Simulation summary

Ni3CuAl6 (space group P3m1), Ga substituting for Al (site 1 of 6), 4.17% Ga | GGA-PBEsol | DOS near E_F (about ±0.4 eV): 0.230 states/eV per atom
InNb₃(110) surface (space group No. 123), film thickness 9.6 Å | r²SCAN | E_vac − E_F: 4.67 eV
NbRh5 (space group Cmmm), (100) surface, 5.7 Å film | HISS (remark: doubtful: it includes the strain energy of another functional's geometry) | surface energy: 3.07 J m-2
Au₅Pt(010) surface (space group No. 65), film thickness 6.0 Å | HSE | DOS near E_F (about ±0.2 eV): 0.220 states/eV per atom
ordered Y₄Ge₂.₅Sn₀.₅ (space group No. 82), As_Ge (site 1 of 2), substitution level 1/10 | GGA-PBEsol | substitution energy: -0.97 eV
S₂SeTe₂Zn₅ (space group No. 160), v_S× (site 2 of 2), vs. pure elements, 40 atoms/cell | PET-OMAD-S (machine-learned potential) | E_f: 3.53 eV
Sn4SbAs2 (space group I-42m) | r²SCAN | E_form: 0.01 eV/atom
Ga₆HfSc (space group No. 123), Hf_Sc×, vs. pure elements, 32 atoms/cell | r2SCAN+SOC | E_f: 0.63 eV
Al₃RhRu₃Ti(110) surface (space group No. 99), film thickness 10.6 Å | HSE | computed VBM–CBM gap: 0.00 eV
GeLaPd₂Sb (space group No. 129) | PET-OMat-S (machine-learned potential) | volume: 21.4 Å³ per atom
CoIrO₆Sr(112̄0) surface (space group No. 149), film thickness 5.1 Å | SG4 | computed direct band gap: 0.356 eV
PtPd3Se8 (space group C2/m), neutral Se-on-Pd antisite (site 2 of 2), 36-atom cell, from the pure elements | SevenNet-l3i5 (machine-learned potential) (remark: doubtful: it includes the strain energy of another functional's geometry) | E_f: 1.04 eV
Pt₃S₄SeTe (space group No. 146) | rVV10 | bulk elastic modulus: 52 GPa
Au₂Si₂Sm(100) surface (space group No. 139), film thickness 4.3 Å | GGA-PBEsol | E_vac − E_F: 4.15 eV
C₄Hf₃N₂Zr₃ (space group No. 164), S_N, substitution level 1/6 | r²SCAN | DOS near E_F (about ±0.4 eV): 0.181 states/eV per atom
Ti6Pt7Al16 (space group Fm-3m), Ni substituting for Pt (site 1 of 2), 1 in 7 | MS-PBEl | DOS near E_F (about ±0.4 eV): 0.334 states/eV per atom
RuRh2Al3 (space group P4/mmm) | r²SCAN | DOS near E_F (about ±0.4 eV): 0.276 states/eV per atom
Cu₄Y (space group No. 69), Zr_Y, substitution level 1/6 | r²SCAN | a: 4.464 Å | lattice parameter b: 8.193 Å | cell parameter along the c axis: 8.202 Å | average distance from the dopant site to its 16 nearest neighbors: 2.925 Å | volumetric strain based on volume per atom: -1.411 %
tetragonal germanium(IV) oxide, Ir_Ge, substitution level 1/16 | GGA-PBEsol | substitution energy: 3.28 eV
La₂RhSi₃ (space group No. 191), Si_Rh×, 24-atom supercell | r²SCAN | mean outward displacement of first-shell atoms from the defect site: 0.056 Å | largest displacement of a host atom: 0.056 Å
Rh₄SbZn₃(100) surface (space group No. 139), film thickness 10.8 Å | PET-OMAD-S (machine-learned potential) | surface energy: 1.49 J m-2
CaFeSn₃ (space group No. 107) | GGA-PBEsol | DOS near E_F (about ±0.2 eV): 0.740 states/eV per atom | degree of spin polarisation around E_F: -43.41 % | G_VRH: 17.61 GPa | Young's modulus (Voigt–Reuss–Hill average): 48.28 GPa | C11: 91.43 GPa | C12: 41.50 GPa
BaCaMg (space group No. 107), Cu_Mg, substitution level 1/9 | HSE | substitution energy: 0.32 eV
Mg₃Ru(100) surface (space group No. 139), film thickness 8.2 Å | r²SCAN | E_vac − E_F: 3.56 eV